Calculated properties

Crystal & Space group & System & Theory & Calculated minimum direct band gap [eV] \\
\hline
Sn$_{3}$Hf$_{2}$S$_{4}$Se$_{6}$ & P3m1, No. 156 & ε$_{biax}$ = +1.5% in the (0001) plane & B3LYP & 2.215 \\
Al2BiSbO8 & Immm & - & SCAN0 & 3.070 \\